1. the reaction Ir(MeCp)(cod)* + O* → Ir(cyclo[CCH2CH2CHCHCH2CH2CH])(MeCp)* + OH* on Ir(211) precovered with 7.7 O per nm², 1.82 nm² cell, cod: 1,5-cyclooctadiene: harmonic transition-state theory on optB88-vdW//rev-vdW-DF2 (remark: the same calculation in rev-vdW-DF2 missed its lab check on clean surfaces' barriers; an adsorbed state may be short-lived; may be too fast, as any rise to the separated fragments isn't counted) log10 of the forward rate constant in s⁻¹ (200 °C, per site at unit coverages) -1.6, log10 of the forward rate constant in s⁻¹ (300 °C, per site at unit coverages) 1.0, log10 of the forward rate constant in s⁻¹ (400 °C, per site at unit coverages) 2.8
2. the reaction AlH3(N(CH3)3)* → AlH2(N(CH3)3)* + H* on Mo(110) precovered with 3.6 N(CH3)2 per nm², 1.12 nm² cell: harmonic transition-state theory on RPBE//rev-vdW-DF2 (remark: the layer rearranges into a higher form than its reference, and a lower one may exist; it may split as it lands; may be too fast, as any rise to the separated fragments isn't counted) log10 of the forward rate constant in s⁻¹ (200 °C) 12.6, log10 of the forward rate constant in s⁻¹ (300 °C) 12.7, log10 of the forward rate constant in s⁻¹ (400 °C) 12.8
3. the reaction Ru(cymene)(tmm)* → Ru(CH2C(CH)CH2)(cymene)* + H* on Ru(0001) precovered with 3.8 NH per nm², 1.59 nm² cell, cymene: p-cymene, tmm: trimethylenemethane: harmonic transition-state theory on optB88-vdW//rev-vdW-DF2 (remark: the same calculation in rev-vdW-DF2 missed its lab check on clean surfaces' barriers; may be too fast, as any rise to the separated fragments isn't counted) log10 of the forward rate constant in s⁻¹ (200 °C) 9.3, log10 of the forward rate constant in s⁻¹ (300 °C) 10.0, log10 of the forward rate constant in s⁻¹ (400 °C) 10.5
4. AlH(CH3)2* → Al(CH3)2* + H* step on an Al3Sc(111) slab with Al/Sc termination and 2.5 Me-amd per nm² already adsorbed, 2.03 nm² cell, Me-amd: N,N'-dimethylacetamidinate: harmonic transition-state theory on rev-vdW-DF2 (remark: this method missed its lab check on clean surfaces' barriers) log10 of the forward rate constant in s⁻¹ (200 °C) 12.6, log10 of the forward rate constant in s⁻¹ (300 °C) 12.7, log10 of the forward rate constant in s⁻¹ (400 °C) 12.7, log10 of the backward rate constant in s⁻¹ (300 °C, per site at unit coverages) 10.1, log10 of the reaction probability per collision from the gas (300 °C, if the layer doesn't block it) 0.0
5. *Ru(OH) → *RuO + *H on the Al/Ru-terminated RuAl(110) facet: harmonic transition-state theory on RPBE//rev-vdW-DF2 log10 of the forward rate constant in s⁻¹ (200 °C) 0.6, log10 of the forward rate constant in s⁻¹ (300 °C) 2.5, log10 of the forward rate constant in s⁻¹ (400 °C) 3.9, log10 of the backward rate constant in s⁻¹ (300 °C, per site at unit coverages) 2.4
6. reaction Co(acac)3* → Co(CH3C(O)CHC(CH2)O)(acac)2* + H* on Si-terminated CoSi2(111) precovered with 6.1 H per nm², 1.49 nm² cell, acac: acetylacetonate: harmonic transition-state theory on rev-vdW-DF2 (remark: this method missed its lab check on clean surfaces' barriers; may be too fast, as any rise to the separated fragments isn't counted) log10 of the forward rate constant in s⁻¹ (200 °C) 6.3, log10 of the forward rate constant in s⁻¹ (300 °C) 7.9, log10 of the forward rate constant in s⁻¹ (400 °C) 8.9
7. MoO2Cl2* → MoOCl2* + O* on tetragonal MoSi2(112), Si-terminated, 4.0 N(CH3)2 nm⁻² precoverage, slab cell with a surface area of 1.24 nm²: harmonic transition-state theory on rev-vdW-DF2 (remark: this method missed its lab check on clean surfaces' barriers; the surface itself rearranges; it may split as it lands; may be too fast, as any rise to the separated fragments isn't counted) log10 of the forward rate constant in s⁻¹ (200 °C) 10.1, log10 of the forward rate constant in s⁻¹ (300 °C) 10.6, log10 of the forward rate constant in s⁻¹ (400 °C) 11.0
8. the reaction CH2C(CH)CH2* → CH2C(C)CH2* + H* on Al/Cu-terminated η2-CuAl(001) (axes b < c < a): harmonic transition-state theory on RPBE//rev-vdW-DF2 log10 of the forward rate constant in s⁻¹ (200 °C) -2.7, log10 of the forward rate constant in s⁻¹ (300 °C) 0.1, log10 of the forward rate constant in s⁻¹ (400 °C) 2.1, log10 of the backward rate constant in s⁻¹ (300 °C, per site at unit coverages) 5.1
9. reaction SiCl4* → SiCl3* + Cl* on Si-terminated PtSi(011) (axes b < a < c) precovered with 5.7 Cl per nm², slab cell with a surface area of 1.58 nm²: harmonic transition-state theory on optB88-vdW//rev-vdW-DF2 (remark: the same calculation in rev-vdW-DF2 missed its lab check on clean surfaces' barriers; the surface itself rearranges; the barrier may be too high, as the path starts above the reactants' lowest state; the saddle has no imaginary mode on a rigid slab; the layer rearranges into a higher form than its reference, and a lower one may exist; may be too fast, as any rise to the separated fragments isn't counted) log10 of the forward rate constant in s⁻¹ (200 °C) -10.5, log10 of the forward rate constant in s⁻¹ (300 °C) -6.6, log10 of the forward rate constant in s⁻¹ (400 °C) -3.9
10. reaction RhO(hfac)* → Rh(hfac)* + O* on Rh(100), hfac: hexafluoroacetylacetonate: harmonic transition-state theory on optB88-vdW//rev-vdW-DF2 (remark: the same calculation in rev-vdW-DF2 missed its lab check on barriers) log10 of the forward rate constant in s⁻¹ (200 °C) 8.1, log10 of the forward rate constant in s⁻¹ (300 °C) 9.0, log10 of the forward rate constant in s⁻¹ (400 °C) 9.7
11. the reaction Al(N(CH3)2)3Cl* → Al(N(CH3)2)2Cl* + N(CH3)2* on Al-terminated D023-ZrAl3(110): harmonic transition-state theory on rev-vdW-DF2 (remark: this method missed its lab check on barriers) log10 of the forward rate constant in s⁻¹ (200 °C) 9.7, log10 of the forward rate constant in s⁻¹ (300 °C) 10.2, log10 of the forward rate constant in s⁻¹ (400 °C) 10.6, log10 of the backward rate constant in s⁻¹ (300 °C, per site at unit coverages) -1.3
12. decomposition of SiHCl3* into SiHCl2* and Cl* over Si-terminated C54 TiSi2(111) with N(CH3)2 preadsorbed at 3.7 × 10¹⁴ cm⁻², slab cell with a surface area of 1.36 nm²: harmonic transition-state theory on RPBE//rev-vdW-DF2 (remark: the barrier may be too high, as the path starts above the reactants' lowest state; the surface itself rearranges; only an estimate, as no saddle converged; the reactant is unbound in this method, so this means little) log10 of the forward rate constant in s⁻¹ (200 °C) -14.3, log10 of the forward rate constant in s⁻¹ (300 °C) -9.8, log10 of the forward rate constant in s⁻¹ (400 °C) -6.7
13. Hf(NH)F2* dissociation into HfF2* and NH* on the Hf/N-terminated HfN(100) surface: harmonic transition-state theory on r2SCAN+rVV10//rev-vdW-DF2 (remark: the same calculation in rev-vdW-DF2 missed its lab check on barriers) log10 of the forward rate constant in s⁻¹ (200 °C) -8.9, log10 of the forward rate constant in s⁻¹ (300 °C) -5.1, log10 of the forward rate constant in s⁻¹ (400 °C) -2.5, log10 of the backward rate constant in s⁻¹ (300 °C, per site at unit coverages) 7.0
14. fragmentation of adsorbed SiI2N(CH3)2 into N(CH3)2 and SiI2 adspecies on Si-terminated Mo5Si3(110): harmonic transition-state theory on r2SCAN+rVV10//rev-vdW-DF2 (remark: the same calculation in rev-vdW-DF2 missed its lab check on barriers) log10 of the forward rate constant in s⁻¹ (200 °C) 8.1, log10 of the forward rate constant in s⁻¹ (300 °C) 9.1, log10 of the forward rate constant in s⁻¹ (400 °C) 9.8, log10 of the backward rate constant in s⁻¹ (300 °C, per site at unit coverages) 2.0
15. cleavage of cyclo[CH2CH2CH2CHCH]* to cyclo[CH2CH2CHCHCH]* + H* on HfSi(210), Si termination, with axis lengths b < c < a: harmonic transition-state theory on rev-vdW-DF2 (remark: this method missed its lab check on barriers) log10 of the forward rate constant in s⁻¹ (200 °C) 4.7, log10 of the forward rate constant in s⁻¹ (300 °C) 6.0, log10 of the forward rate constant in s⁻¹ (400 °C) 6.9, log10 of the backward rate constant in s⁻¹ (300 °C, per site at unit coverages) 9.5, log10 of the reaction probability per collision from the gas (300 °C) -2.9
16. WO2Cl2* → WO2Cl* + Cl* on Si-terminated tetragonal WSi2(112) with 14.5 preadsorbed Si atoms/nm², slab cell with a surface area of 1.24 nm²: harmonic transition-state theory on RPBE//rev-vdW-DF2 (remark: the surface itself rearranges; the search may have missed a lower arrangement of the layer; may be too fast, as any rise to the separated fragments isn't counted) log10 of the forward rate constant in s⁻¹ (200 °C) 3.8, log10 of the forward rate constant in s⁻¹ (300 °C) 5.1, log10 of the forward rate constant in s⁻¹ (400 °C) 6.1